crystal	space group	method	result
Ga₁₅Ge₄PtSb₈Te₄	Cm	r2SCAN+rVV10	crystallographic density Dx 5.77 g/cm³; formation energy with respect to competing phases 84 meV per atom; cohesive energy of the solid 3.32 eV per atom; density of states at the Fermi energy 0.08 per eV per atom
Cu₃GaS₄	I4̄2m	r²SCAN	cell volume per atom 18 Å³ per atom